DFT results

[HISS] MgZr2Pt9 [P4/mmm], on the lattice of MgTi2Pt9: calculated bandgap = 0.00 eV